ZrOS(110) (P2₁3)/SrCN₂(01-12) (R-3m) stack by r2SCAN+rVV10 -> work of separation W_sep 1.32 J/m2, shortest distance across the interface 2.26 angstrom, interfacial dipole shift 2.40 eV
BaMgF₄(010) (Cmc2₁)/Ba₃Nb₂O₈(01-12) (R-3m) stack by r2SCAN+rVV10 -> work of separation W_sep 0.940 J/m2, shortest distance across the interface 2.54 angstrom, interfacial dipole shift 0.375 eV
CaSnO₃(01-12) (R-3)/GaS(0001) (P6₃/mmc) stack, coincidence cell 2 by r2SCAN+rVV10 -> work of separation W_sep 0.354 J/m2, shortest distance across the interface 3.04 angstrom, interfacial dipole shift 0.0815 eV
R-3m Sb2Te3(0001) on P-3m1 Ge2Sb2Te5(0001) by r2SCAN+rVV10 -> work of separation W_sep 0.339 J/m2, shortest distance across the interface 3.89 angstrom, interfacial dipole shift 0.0154 eV
K₂O(110) (Fm-3m)/BeSe(110) (F-43m) stack by r2SCAN+rVV10 -> work of separation W_sep 1.13 J/m2, shortest distance across the interface 1.44 angstrom, interfacial dipole shift -2.51 eV
Pnma Mg2SiO4(100) on Pmc21 ScAlN2(100) [wurtzite (11-20)] by r2SCAN+rVV10 -> work of separation W_sep 1.51 J/m2, shortest distance across the interface 2.03 angstrom, interfacial dipole shift -0.988 eV
W(110) on VC(001) (rock salt structure) by r2SCAN+rVV10 -> work of separation W_sep 4.37 J/m2, interfacial work of adhesion (bounded above by 2γ of the metal) 4.37 J/m2, θc 83.2 °, film–substrate separation 1.47 angstrom
SrF₂(111) (Fm-3m)/CaZn₂P₂(0001) (P-3m1) stack by r2SCAN+rVV10 -> work of separation W_sep 0.841 J/m2, shortest distance across the interface 2.15 angstrom, interfacial dipole shift -1.30 eV
CaF₂(111) (Fm-3m)/CaWO₄(101) (I4₁/a) stack, coincidence cell 2 by r2SCAN+rVV10 -> work of separation W_sep 0.667 J/m2, shortest distance across the interface 2.26 angstrom, interfacial dipole shift 0.441 eV
MgI₂(0001) (P-3m1)/CdSe(10-10) (P6₃mc) stack by r2SCAN+rVV10 -> work of separation W_sep 0.218 J/m2, shortest distance across the interface 3.64 angstrom, interfacial dipole shift -0.528 eV
Cu(111) in contact with TaN-terminated ε-Fe2N-structured Ta₂N(10−11) by r2SCAN+rVV10 -> work of separation W_sep 2.57 J/m2, interfacial work of adhesion (bounded above by 2γ of the metal) 2.57 J/m2, θc 67.4 °, film–substrate separation 1.98 angstrom
Co(0001) (P6₃/mmc)/BAs(111)B (F-43m) stack by r2SCAN+rVV10 (remark: this method failed a lab check: work of separation) -> work of separation W_sep 2.77 J/m2
Ag(111) (Fm-3m)/Al₂O₃(01-12) (R-3c) stack by r2SCAN+rVV10 (remark: this method failed a lab check: work of separation) -> work of separation W_sep 0.874 J/m2
ThN(100) (Fm-3m)/SrO(100) (Fm-3m) stack by r2SCAN+rVV10 (remark: this method failed a lab check: work of separation) -> work of separation W_sep 2.05 J/m2
Fe(110) (Im-3m)/BaZnF₄(010) (Cmc2₁) stack by r2SCAN+rVV10 (remark: this method failed a lab check: work of separation) -> work of separation W_sep 0.673 J/m2
ZnS(110) (F-43m)/Ga₂Se₃(010) (Cc) stack by r2SCAN+rVV10 -> work of separation W_sep 1.13 J/m2, shortest distance across the interface 2.30 angstrom, interfacial dipole shift 0.547 eV